First-principles data

Q: What does r²SCAN give for orthorhombic Zr₂Si₃C₅ (Imm2)?
A: The enthalpy of formation is -0.23 eV/atom.

Q: What does r²SCAN give for triclinic Zn₂Ge₂P₂SbAs (P1) (+0.8% equibiaxial strain in (001)) (remark: without LO-TO splitting)?
A: The highest-frequency Γ mode without LO–TO splitting is 361 cm^-1.